Compound; Space group; System; Theory; Remark; p contribution to the site's PAW-sphere spin magnetisation [electrons]
α-quartz silicon dioxide; -; C-O pair (C_Si–Oᵢ), charge +1, spin 1/2, about C1 symmetry, nucleus: O with 1 O at 1.33 Å and 1 Si at 1.71 Å, 1.33 Å from the atom with the most spin; HSE06; -; 0.205
sapphire (aluminum oxide); -; Cu interstitial defect (Cuᵢ), charge 0, spin 1/2, about C1 symmetry, nucleus: O with 4 Al at 1.85 to 2.02 Å, 1.85 Å from the atom with the most spin; HSE06; this charge is never the stable one; 0.008
monoclinic hafnia; -; N-N pair (N_O–N_O), charge +1, spin 1/2, on the O site with 3 Hf at a mean 2.08 Å and the O site with 3 Hf at a mean 2.08 Å, about C1 symmetry, nucleus: O with 3 Hf at 2.05 to 2.11 Å, 2.72 Å from the atom with the most spin; HSE06; -; 0.015
β-silicon nitride; No. 176; Ta interstitial defect (Taᵢ), charge -2, spin 1/2, about C1 symmetry, nucleus: N with 3 Si at 1.70 to 1.82 Å, 3.25 Å from the atom with the most spin; HSE06; a lower, rearranged state exists; 0.008
monoclinic zirconium dioxide; -; Ti at the Zr position (Ti_Zr), charge +2, spin 1, about C1 symmetry, nucleus: O with 3 Zr at 2.02 to 2.24 Å, 2.73 Å from the atom with the most spin; HSE06; a lower, rearranged state exists; 0.059